{"compound": "SiO₂(101) (α-cristobalite, 4.9 single silanols/nm²)", "system": "band of the bend of OH bonded to Si (the highest in wavenumber of 4 such; one mode per cell) at the reacting site after the step O-H* + Si(nPr)(OMe)3 → O-Si(nPr)(OMe)2* + MeOH, 1.6 nm² cell", "method": "DFT (PBEsol)", "remark": "not checked against measurements; the product may have lower forms", "IIR per cell (E ⊥ surface) [km/mol]": 16}